{"formula": "ScRh2Ni", "sg": "P4/mmm", "case": "Fe atom occupying a Rh lattice site, 1/16 substitution", "xc": "HSE06", "mean density of states in a window of roughly ±0.4 eV centred on E_F [states/eV per atom]": 0.458, "electron spin polarization in an energy window around E_F [%]": -26.74, "total spin moment m_s of the cell [μ_B]": 15.68, "largest on-site spin moment [μ_B]": 3.546}
{"formula": "Sr2Pd5P2", "sg": "P4/mmm", "case": "neutral Sr monovacancy (12-fold site), 36-site supercell, all Δμ = 0 relative to the elemental phases", "xc": "r²SCAN+D3(BJ)-ATM", "E_form [eV]": 3.35}
{"formula": "Ba2IrO3", "sg": "Immm", "xc": "r2SCAN", "unit-cell parameter a [Å]": 3.885, "cell length b [Å]": 4.021, "unit-cell edge length c [Å]": 13.41, "D_calc [g cm⁻³]": 8.164, "nearest-neighbor distance averaged over all atoms [Å]": 2.228, "shortest nearest-neighbor distance [Å]": 1.942}
{"formula": "Ag2ZnIn", "sg": "I4/mmm", "case": "Cu atom occupying an Ag lattice site, 1/16 substitution", "xc": "HSE06", "mean density of states in a window of roughly ±0.4 eV centred on E_F [states/eV per atom]": 0.237}
{"formula": "MnFeSi2", "sg": "P4/mmm", "case": "neutral Mn on the Si site, 32-site supercell, all Δμ = 0 relative to the elemental phases", "xc": "r2SCAN", "remark": "doubtful: the cells may be in different spin or electronic states, so their differences needn't come from the stated change", "E_form [eV]": -0.36}
{"formula": "SrLaCu2Sb2", "sg": "P-3m1", "case": "(11-20) surface, 8.8 Å thick layer", "xc": "N12-SX", "calculated bandgap [eV]": 0.00}
{"formula": "CuBC4N4", "sg": "P-43m", "xc": "SCAN+rVV10", "mean atomic volume [A^3/atom]": 15.4}
{"formula": "RhCo", "sg": "I4_1/amd", "case": "(110) surface, 10.2 Å thick layer", "xc": "HSE06", "remark": "doubtful", "work function Φ [eV]": 4.42}
{"formula": "Mn2ZnO6", "sg": "P-31m", "case": "neutral O monovacancy, 27-site supercell", "xc": "MS-PBEl", "mean density of states in a window of roughly ±0.4 eV centred on E_F [states/eV per atom]": 0.345, "electron spin polarization in an energy window around E_F [%]": 96.50, "total spin moment m_s of the cell [μ_B]": 14, "largest on-site spin moment [μ_B]": 2.557}
{"formula": "TaNb2W5", "sg": "I4/mmm", "case": "Sc atom occupying a Ta lattice site, 1/4 substitution", "xc": "HSE06", "mean density of states in a window of roughly ±0.4 eV centred on E_F [states/eV per atom]": 0.533}
{"formula": "AgAlS2", "sg": "Pna2_1", "case": "(100) surface, 16.4 Å thick layer", "xc": "optB88-vdW", "remark": "doubtful: it includes the strain energy of another functional's geometry", "surface energy σ [J/m^2]": 0.65}
{"formula": "ScAgGa", "sg": "P6_3/mmc", "case": "(11-20) surface, 4.4 Å thick layer", "xc": "PET-MAD-S 1.6 (machine-learned potential)", "surface energy σ [J/m^2]": 1.34}
{"formula": "MnCu2O5", "sg": "C2/m", "xc": "PBEsol", "mean density of states in a window of roughly ±0.4 eV centred on E_F [states/eV per atom]": 0.527}
{"formula": "Cu2Sn3Pb", "sg": "Pn-3m", "xc": "PET-OMat-S (machine-learned potential)", "bulk modulus K [GPa]": 59}
{"formula": "Pt2AsN3", "sg": "P21", "xc": "PBEsol", "mean density of states in a window of roughly ±0.4 eV centred on E_F [states/eV per atom]": 0.174}
{"formula": "ordered AgCl0.5Br0.5", "sg": "Fmm2", "case": "(010) surface, 17.7 Å thick layer", "xc": "HSEsol", "VBM depth below vacuum [eV]": 6.99}
{"formula": "GeSi5C2", "sg": "P3m1", "case": "P substituting for C (next to 4 Si), 1 in 8", "xc": "PBEsol", "mean density of states in a window of roughly ±0.4 eV centred on E_F [states/eV per atom]": 0.223}
{"formula": "Cs2CaCd2S4", "sg": "C2/m", "case": "neutral Cd vacancy, 36-atom cell, from the pure elements", "xc": "BEEF-vdW", "remark": "doubtful: it includes the strain energy of another functional's geometry", "E_form [eV]": 3.11}
{"formula": "CoNiCu", "sg": "P4/nmm", "case": "(100) surface, 3.7 Å thick layer", "xc": "PBEsol", "surface energy σ [J/m^2]": 2.51}
{"formula": "Th2N2Se", "sg": "P-3m1", "case": "(11-20) surface, 8.0 Å thick layer", "xc": "r²SCAN+SOC", "remark": "doubtful: it includes the strain energy of another functional's geometry", "surface energy σ [J/m^2]": 1.21}
{"formula": "TaFe", "sg": "Pm-3m", "xc": "PET-OMat-S (machine-learned potential)", "mean atomic volume [A^3/atom]": 14.4}
{"formula": "Hg2NbF6", "sg": "P-31m", "case": "(10-10) surface, 8.7 Å film", "xc": "r2SCAN", "mean density of states in a window of roughly ±0.2 eV centred on E_F [states/eV per atom]": 0.146}
{"formula": "W6Mo", "sg": "Fmmm", "xc": "PET-OMat-S (machine-learned potential)", "isotropic shear modulus μ (Hill approximation) [GPa]": 138.0, "modulus of elasticity (Hill average) [GPa]": 356.7, "Poisson's ratio (Hill)": 0.292}
{"formula": "RbSiH3", "sg": "P2_1/m", "case": "(010) surface, 13.4 Å thick layer", "xc": "TASK", "calculated E_g (direct) [eV]": 3.502}